Simulation summary

With HSE06 on r2SCAN+rVV10 geometries, we obtain for polar orthorhombic (Pca21) HfO2 with Be on 3.12% of the cation sites and compensating vacancies on 1.56% of the O sites (clamped to the polar phase's (001) plane at +2% biaxial strain, in its own lowest orientation, one quasi-random Hf31BeO63 cell) (remark: not checked against measurements) an E_HOMO − E_HOMO(polar Pca2_1 film), anion-aligned of -0.16 eV and a CBM position referenced to the CBM of the polar Pca21 film, using anion alignment of 0.01 eV.